According to r²SCAN on HSE06 geometries, the C–La complex (CO–LaZr) in monoclinic ZrO2 (charge 0, spin 1/2, on the O site with 4 Zr at a mean 2.21 Å, about C1 symmetry, nucleus: Zr with 6 O at 2.02 to 2.39 Å and 1 C at 2.15 Å, 2.15 Å from the atom with the most spin) has a ⁹¹Zr quadrupole coupling constant CQ of -58.7 MHz and a spin density integrated over the atom's Voronoi cell of 0.008 electrons.
According to r²SCAN on HSE06 geometries, Pt on Hf's site in HfZrO4 (space group Pc) (polar orthorhombic phase, Hf and Zr in alternate (001) planes, charge -3, spin 1/2, about C1 symmetry, nucleus: Zr with 7 O at 2.07 to 2.32 Å, 3.9 Å from the atom with the most spin) (remark: not checked against measurements; this charge is never the stable one; the sign means little, as η is near 1) has a ⁹¹Zr quadrupole coupling constant CQ of 23.4 MHz.